GaNbO4 in F-43m, +1.5% uniaxial strain along [110], other dimensions held
functional: N12
ε(0): 4.4

rhombohedral AsCdLuS in No. 160
functional: PBEsol
remark: doubtful
ε(0): 11.2

Ba4H4At3Br in I4mm
functional: PBEsol
ε(0): 10.2

orthorhombic Cs3FH2 in No. 71, (001) plane strained biaxially by +1.5%, remaining dimensions unchanged
functional: PBEsol
ε(0): 11.9

RbLiPdF6 in P312
functional: r2SCAN+D3(BJ)-ATM
ε(0): 4.7

orthorhombic Ba2SSe2 in No. 36
functional: r2SCAN
ε(0): 15.0

orthorhombic indium(I) chloride in No. 63, +0.75% isotropic strain within the (001) plane
functional: PBEsol
remark: doubtful
ε(0): 45.7

rhombohedral Ag3C6LiNa2 in No. 155, uniaxial strain ε = +1.5% along [11-20]
functional: r2SCAN
ε(0): 5.0

tetragonal K2S4SnSr in No. 121, -3% isotropic strain within the (001) plane
functional: PBEsol
ε(0): 9.7

monoclinic HfO4Zn2 in No. 12
functional: PBEsol
ε(0): 16.7

trigonal BaCd2O3 in No. 164
functional: PBEsol
remark: doubtful
ε(0): 24.6

tetragonal Cu2O2ScTe2Y in No. 99, constrained to the YScCu2O2Se2 lattice
functional: r2SCAN
ε(0): 17.5

fluorite calcium fluoride, uniaxial strain ε = +1% along [110]
functional: r2SCAN
ε(0): 7.3
measured: unstrained CaF2 (fluorite, Fm-3m): static permittivity = 6.8 (298 K, colourless)

rhombohedral BaLu4O9Sr2 in No. 146
functional: r2SCAN
ε(0): 22.4

tetragonal Cu4O4SSc4Se3 in No. 99
functional: PBEsol
ε(0): 33.0

orthorhombic Mg4S2Se3Zn in No. 44, +1.5% isotropic strain within the (001) plane
functional: PBEsol
ε(0): 7.7

tetragonal Cu2LaLuO2Se2 in No. 99, uniaxial strain ε = -1.6% along [100]
functional: PBEsol
remark: doubtful
ε(0): 20.6

rhombohedral Li3S3TaTe in No. 160
functional: r2SCAN
ε(0): 4.2

tetragonal AlCd2LiO4 in No. 121, constrained to the LiZn2AlO4 lattice
functional: r2SCAN
ε(0): 6.8

TlRbSe in F-43m
functional: PBEsol
ε(0): 10.9

wurtzite BeO in P63mc, +4.5% shear strain between [1-100] and [11-20]
functional: r2SCAN
ε(0): 7.0
measured: unstrained BeO (P63mc): static permittivity = 6.7 (at 10 GHz)

hexagonal MgMoN2 in No. 194
functional: r2SCAN+D3(BJ)
ε(0): 15.0

trigonal MgO2Sr in No. 152
functional: r2SCAN
ε(0): 11.2

rhombohedral Ca3O9Sc4 in No. 146, constrained to the Sr3Sc4O9 lattice
functional: PBEsol
ε(0): 24.7